According to HSE06, a near-interface O vacancy with 2 N substituted for 2 O beside it, for amorphous Al2O3 on amorphous SiO2 (z = 0.6 Å into amorphous Al2O3, with z = 0 at interface 1) (remark: one site in one model) has a net spin moment, q = +1 of 1 μB and a largest atomic Hirshfeld spin population, on N, charge state +1 of 0.75 μB.
At the HSE06 level, an As vacancy near the interface of Al2O3 on an As-terminated GaAs(001) surface (9.4 Å into the GaAs from interface 1, the upper As-terminated (001) face of GaAs against Al2O3, at a site bonded to 4 Ga) (remark: one site in one model) shows a net spin moment, q = -1 of 0.00 μB and a shortest Ga-Ga distance across the vacancy in charge state -1 of 2.77 Å.
According to HSE06, Ag on N's site in free-standing monolayer h-BN (remark: such sites, shapes and spins missed their lab check) has a total spin moment, charge state 0 of 0.0 μB, a d_min(Ag–B) in charge state 0 of 2.16 Å, a Bader charge on Ag (q = 0) of -0.09 e, a total spin moment, charge state -1 of 1 μB, a d_min(Ag–B) in charge state -1 of 2.20 Å and a Bader charge on Ag (q = -1) of -0.41 e.
According to HSE06, N on Si's site near the interface of pseudomorphic Si0.75Ge0.25 on Si(001) (3.1 Å into the Si0.75Ge0.25 from interface 1, site bonded to 4 Si) (remark: one site in one model) has a net spin moment, q = +1 of 0.00 μB, a N–Si bond length, the shortest bond of the N atom, in charge state +1 of 1.990 Å and an IAO charge on the nitrogen atom (q = +1) of -0.79 e.
According to HSE06, O vacancy in the vicinity of the a-Al2O3/a-HfO2 interface (d = 0.9 Å from interface 1 into a-Al2O3, first shell 2 Al / 1 Hf) (remark: one site in one model) has a net spin moment, q = +1 of 1 μB, a shortest Al-Al distance across the vacancy in charge state +1 of 3.57 Å and a largest atomic Hirshfeld spin population, on Al, charge state +1 of 0.42 μB.
At the HSE06 level, a near-interface Ga vacancy, SiO2 on the polar faces of Al0.25Ga0.75N (Al0.25Ga0.75N (000-1) N-face against SiO2, interface 2, 3.9 Å into Al0.25Ga0.75N, site bonded to 4 N) (remark: one site in one model; the defect moves or rebonds away from this site) shows a net spin moment, q = +2 of 1 μB, a shortest N-N distance across the vacancy in charge state +2 of 1.41 Å and a largest atomic Hirshfeld spin population, on N, charge state +2 of 0.58 μB.
According to HSE06-D3(BJ) on r2SCAN+rVV10 geometries, a single Cl atom on free-standing graphene with a divacancy whose 4 edge carbons are substituted by N (transition-state structure for through-plane transport) (remark: the spin state depends on the k-mesh) has a net magnetic moment of 1 μB.
According to HSE06, a Si dangling bond (backed by three Si, a centre of the Pb family) with N in place of the Si near the interface of SiO2 on Si0.75Ge0.25(110) strained to Si (1.0 Å into the Si0.75Ge0.25 from interface 1) (remark: one site in one model) has a net spin moment, q = 0 of 0.00 μB, a N–Si bond length, the shortest bond of the N atom, in charge state 0 of 1.824 Å and an IAO charge on the nitrogen atom (q = 0) of -1.00 e.
According to HSE06, an As dangling bond, backed by one As, one Ga and one In, where Se replaces the As, near the interface of Al2O3 on In0.5Ga0.5As(001) with As termination (in the In0.5Ga0.5As, 0.9 Å away from interface 1 with Al2O3, top (001) face, arsenic termination) (remark: one site in one model) has a net spin moment, q = -1 of 1 μB, a Se–Ga bond length, the shortest bond of the Se atom, in charge state -1 of 2.424 Å, an IAO charge on the selenium atom (q = -1) of -0.33 e and a largest atomic Hirshfeld spin population, on As, charge state -1 of 0.66 μB.
At the HSE06 level, near-interfacial V_O defect containing 2 added H atoms, a-ZrO2 on a-SiO2 (z = 0.3 Å into amorphous ZrO2, with z = 0 at interface 1) (remark: one site in one model; the passivant doesn't stay bonded at the defect) shows a net spin moment, q = +4 of 0.00 μB.
At the HSE06 level, hafnium substituting for gallium near the interface of amorphous HfO2 on amorphous InGa3Zn2O8 (z = 1.4 Å into a-InGa3Zn2O8 (z = 0 at interface 1), bonding neighbors: 5 O) (remark: one site in one model) shows a net spin moment, q = +1 of 0.00 μB, a Hf–O bond length, the shortest bond of the Hf atom, in charge state +1 of 1.979 Å and an IAO charge on the hafnium atom (q = +1) of 1.51 e.
At the HSE06 level, 2H-WSe2 (monolayer, free-standing), defect: OH2_Se (remark: the same atoms are lower as another defect; such sites, shapes and spins missed their lab check) shows a total spin moment, charge state +2 of 0.0 μB, a total spin moment, charge state +1 of 1 μB, a total spin moment, charge state 0 of 0.0 μB and a total spin moment, charge state -1 of 1 μB.
At the HSE06 level, V_Si near the interface of SiO2 on polar 4H-SiC surfaces (interface model 3) (site bonded to 3 C + 1 O, 0.6 Å into 4H-SiC from interface 1 on its Si face (0001) against SiO2) (remark: one site in one model) shows a net spin moment, q = -2 of 2 μB, a shortest distance between neighbouring atoms across the vacancy, O-C, charge state -2 of 3.23 Å and a largest atomic Hirshfeld spin population, on C, charge state -2 of 0.52 μB.
At the HSE06 level, an N vacancy with added O near the SiO2/Si3N4 interface (z = 1.8 Å into amorphous Si3N4, with z = 0 at interface 1) (remark: one site in one model) shows a net spin moment, q = +1 of 0.00 μB, an O–Si bond length, the shortest bond of the O atom, in charge state +1 of 1.785 Å and an IAO charge on the oxygen atom (q = +1) of -0.82 e.
At the rev-vdW-DF2 on r2SCAN+rVV10 geometries level, one P atom on free-standing monolayer 1H-MoS2 with O in place of one S of the upper face (at the transition state for passing through) (remark: bonds of the sheet break open) shows a net magnetic moment of 1 μB.
According to HSE06, interstitial O near the interface of HfO2 on Si(001) (0.9 Å into the amorphous HfO2 from interface 2, the lower (001) face of Si against HfO2, bonded to 1 Hf + 1 Si at charge 0, bonded to 1 Hf + 1 Si at charge -2) (remark: one site in one model; its rebonding leaves an atom further out short of a bond) has a net spin moment, q = -1 of 1 μB, an O–Si bond length, the shortest bond of the O atom, in charge state -1 of 1.689 Å, an IAO charge on the oxygen atom (q = -1) of -0.92 e and a largest atomic Hirshfeld spin population, on Si, charge state -1 of 0.51 μB.